Computed values

With GGA-PBEsol, we obtain for Ba₂OsBiO₆ in #148 (-0.75% strain applied along the [11̄00] axis) (remark: not the ground state; doubtful: the cells may differ in a second way, such as a distortion that only some of them made, so their differences needn't come from the stated change) an E_strained − E_unstrained of 0.855 meV/atom and a longitudinal stress in uniaxial tension (+) or compression (−) of 1.468 GPa.

With BEEF-vdW, we obtain for Mg4Sc4ZnAg in Cmmm a mean density of states in a window of roughly ±0.2 eV centred on EF of 1.169 states/eV per atom.